r²SCAN+SOC run on chalcopyrite CuAlS2 (I-42d) finished: formation enthalpy = -0.99 eV per atom
vdW-DF-C09 run on hexagonal AlPdZr (No. 194) (remark: doubtful: it includes the strain energy of another functional's geometry) finished: formation enthalpy = -0.69 eV per atom
HSE06 hybrid DFT run on tetragonal PtTiSr (No. 129) finished: formation enthalpy = -0.69 eV per atom
DFT (PBEsol) run on tetragonal In2Ti6C (No. 123) finished: formation enthalpy = -0.41 eV per atom